Simulation summary

Q: What does r²SCAN on r²SCAN+rVV10 geometries give for intact adsorbed Hf(NEt2)4 on α-cristobalite SiO2(101) with 4.9 single silanols per nm² (coverage 0.61 per nm²) (remark: at best metastable, as a reacted form is lower)?
A: The vacuum level (VL) shift due to the adsorbate, referenced to the adsorbate-free surface is -0.72 eV.